Q: What does PW6B95-D3(BJ)//ωB97X-D3(BJ) give for the gas-phase silylation reaction AlH(CH$_{3}$)$_{2}$ + Si$_{2}$Cl$_{6}$ → AlH(SiCl$_{3}$)(CH$_{3}$) + SiCl$_{3}$CH$_{3}$ (remark: not checked against measurements)?
A: The enthalpy of reaction at 298 K is -30.6 kJ/mol.

Q: What does HSE06 on r2SCAN geometries give for an O atom (bonded to 2 In and 2 Zn; 2.77 Å from the defect) at interstitial H (charge -1; as H on metal; nearest metals Zn at 1.6 Å, Ga at 1.9 Å, Zn at 2.7 Å, Zn at 3.0 Å and Zn at 3.6 Å) in InGaZnO$_{4}$ with an amorphous structure (remark: such values missed their lab check; a learned potential made the glass; usually not the lowest form at this charge)?
A: The ¹⁷O quadrupole coupling constant (C_Q) is -2.64 MHz.

Task: estimate the LAK + a wind-force scattering model result for the migration of a lattice Ru atom into a neighboring V_Ru site in Ru [P6$_{3}$/mmc] (2.64 Å hop along (0.33, 0.67, 0.5) in fractional coordinates) (remark: the same calculation in r2SCAN missed its lab check; its sign is often wrong in transition metals).
Answer: electron-wind coefficient K = Z*$_{wind}$ ρ for current along the jump (negative for a push along the electron flow) 174 μΩ cm

Q: What does r2SCAN ΔSCF on r2SCAN+rVV10 geometries give for a surface Ti atom (bonded to 5 N, and to C of the adsorbate; 0.1 Å below the adsorbate-free surface's top heavy atom; one of 2 alike) beside intact adsorbed benzaldehyde on bare TiN(100) (coverage 0.86 per nm²) (remark: its lab check passed, but had no case like this; its calibration, in a metal, may not carry over)?
A: The Ti 2p3/2 XPS peak position on a Fermi-referenced binding-energy scale calibrated with one measured line is 454.89 eV.

Q: What does LAK on r2SCAN geometries give for β-Ga2O3 (C2/m) with Sb on 1.67% of the Ga sites (6.3×10²⁰ cm⁻³) (periodic array of neutral dopants, site beside 6 O, at the undoped r2SCAN lattice, site symmetry m, no spin-orbit coupling) (remark: not checked against measurements; another form is close in energy, and other methods may prefer it)?
A: The calculated mean energy of the in-gap impurity band above the valence band maximum is 2.40 eV, the calculated lower edge of the in-gap impurity band relative to the VBM is 2.29 eV, the calculated upper edge of the in-gap impurity band relative to the VBM is 2.42 eV, the in-gap impurity band (IB) occupancy is 100 %, the dopant (Sb) contribution to the in-gap defect band is 35 % and the contribution from the neighbours of Sb to the impurity band in the band gap is 50 %.

Task: estimate the r2SCAN-D4//ωB97X-D3(BJ) result for the F-loss channel forming AlHCl⁻ in DEA to gaseous AlHFCl (remark: not checked against measurements).
Answer: thermodynamic energy threshold E$_{thr}$ at 0 K 5.19 eV

Q: What does PBEsol ΔSCF on r2SCAN+rVV10 geometries give for an N atom (bonded to H, C and N, and to Rh of the surface) of intact adsorbed benzotriazole on adsorbate-free Rh (111) facet (adsorbed at a surface density of 1.01 × 10¹⁴ per cm²) (remark: not checked against measurements)?
A: The core-level N 1s binding-energy shift (relative to N bonded to H, C and N in gaseous benzotriazole, after adding the adsorbate-free surface's work function) is -1.31 eV.

Task: estimate the r2SCAN+rVV10 result for the reaction O-H* + HfCl4 → O-HfCl3* + HCl at a full inhibitor layer of trimethoxy(phenyl)silane (bound by SiPh(OMe)3 + H* → SiC8H11O2* + CH4O; 2.1 per nm²) on a-SiO$_{2}$ slab with 4.1 surface OH per nm² (1.45 nm² periodic slab model) (remark: one patch of a glass that a learned potential made; the slab has a lower form).
Answer: H–Cl distance of the forming or breaking bond in the activated complex 1.42 Å, Hf–O distance of the forming or breaking bond in the activated complex 2.03 Å, TS O–H distance (reacting, shortest of 3) 1.01 Å, reacting O-H distance at the transition state, longest of 3 1.53 Å and Hf–Cl distance of the forming or breaking bond in the activated complex 2.71 Å